| formula | space group | case | theory | remark | result |
|---|---|---|---|---|---|
| Sc4FeCo3 | I4/mmm | (100) surface, 4.3 Å film | HSE | - | calculated bandgap energy 0.00 eV |
| CaMg3CuSe5 | Imm2 | - | r²SCAN | doubtful: the cell and its end members may not have kept one structure | energy relative to the composition-weighted average of Mg$_{4}$CuSe$_{5}$ and Ca$_{4}$CuSe$_{5}$ in their Immm forms 19.67 meV/atom |
| CsMnTe$_{2}$ | P$\bar{1}$, no. 2 | Cd$_{Mn}$ center, sublattice concentration 1/8 | r²SCAN | doubtful: the moment doesn't fit the electron count, so bands are partly filled on this k-mesh | net magnetic moment of the simulation cell (spin only) 3.833 Bohr magnetons; maximum atom-resolved spin moment 4.102 Bohr magnetons |
| Ni$_{8}$In$_{3}$AuZn$_{4}$ | Immm, no. 71 | - | PET-OMat-S (machine-learned potential) | - | Θ$_{D}$ (elastic) 294.6 K |
| wolframite-type MgWO$_{4}$ | - | (001)-oriented surface, thickness t = 4.9 Å | GGA-PBEsol | - | conduction band minimum below the vacuum level 3.36 eV |
| Be$_{2}$SnSiP$_{4}$ | I$\bar{4}$, no. 82 | (100)-oriented surface, thickness t = 5.2 Å | HISS | - | calculated bandgap energy 0.89 eV |
| IrIn$_{2}$ | Fm$\bar{3}$m, no. 225 | - | MS-PBEl | - | V/N 21.3 A^3/atom |
| Sr$_{3}$SiCl$_{2}$ | C2/m, no. 12 | S$_{Cl}$ center, sublattice concentration 1/10 | GGA-PBEsol | - | calculated ε(lowest unoccupied) − ε(highest occupied) 0.000 eV |
| Zr$_{4}$RhCu$_{3}$ | R$\bar{3}$m, no. 166 | - | r²SCAN | - | unit-cell parameter a 4.610 Å; cell length c 22.65 Å |
| BaSr$_{2}$Au$_{6}$ | P6/mmm, no. 191 | - | PET-OMat-S (machine-learned potential) | - | V/N 27.5 A^3/atom |
| Ba$_{2}$TiRuO$_{6}$ | I4/mmm, no. 139 | Sr$_{Ba}$ center, sublattice concentration 1/6 | PBEsol+DMFT | - | largest paramagnetic-state d-shell local moment at long times 1.585 Bohr magnetons; maximum equal-time d-shell moment 2.009 Bohr magnetons |
| CdPbP2 | I-42d | - | HSE | - | V/N 26.8 A^3/atom |
| orthorhombic WP$_{2}$ | - | Au$_{W}$ center, 25% Au doping | r2SCAN+D3(BJ)-ATM+SOC | - | D(E) averaged from about 0.4 eV below to about 0.4 eV above E$_{F}$ 0.307 states/eV per atom |
| CuAlSeTe | I2$_{1}$2$_{1}$2$_{1}$, no. 24 | neutral V$_{Se}$ center, 32 atoms per supercell | r²SCAN | - | calculated largest energy gap near the Fermi level 1.349 eV; calculated ε(lowest unoccupied) − ε(highest occupied) 1.349 eV |
| SrIrNiSb$_{2}$ | P4/nmm, no. 129 | - | HSE | - | D(E) averaged from about 0.2 eV below to about 0.2 eV above E$_{F}$ 0.366 states/eV per atom |
| CaZnTeO$_{5}$ | C2/c, no. 15 | - | GGA-PBEsol | - | calculated largest energy gap near the Fermi level 1.913 eV; calculated ε(lowest unoccupied) − ε(highest occupied) 1.913 eV |
| Pd4Ag5 | I4/mmm | - | MS-PBEl | doubtful: it includes the strain energy of another functional's geometry | E$_{f}$ -0.03 eV atom⁻¹ |
| V5Cr4Zn | P4/mmm | (110) surface, 6.2 Å film | GGA-PBEsol | - | E$_{vac}$ − E$_{F}$ 4.88 eV |
| Sr$_{2}$CaAg$_{3}$ | P$\bar{3}$m1, no. 164 | (10$\bar{1}$0)-oriented surface, thickness t = 4.6 Å | HSE | - | D(E) averaged from about 0.2 eV below to about 0.2 eV above E$_{F}$ 0.495 states/eV per atom |
| IrPtGe2 | P21/m | (001) surface, 18.6 Å film | r2SCAN+SOC | doubtful: it includes the strain energy of another functional's geometry | specific surface energy 1.59 J m-2 |
| CrB-type ScSi | Cmcm | Ta substituting for Sc, 1 in 14 | r2SCAN+SOC | - | D(E) averaged from about 0.4 eV below to about 0.4 eV above E$_{F}$ 0.474 states/eV per atom |
| InGa$_{2}$AsSb$_{2}$ | Cm, no. 8 | (010)-oriented surface, thickness t = 6.5 Å | HSE | - | calculated bandgap energy 0.71 eV |
| K2AgAuS2 | C2/m | - | GGA-PBEsol | - | frequency of the lowest Γ-point optical mode (negative values denote imaginary frequencies) 55.40 cm-1 |
| ZrNi5Al4 | P4/mmm | - | PET-OMat-S (machine-learned potential) | - | E$_{f}$ -0.60 eV atom⁻¹ |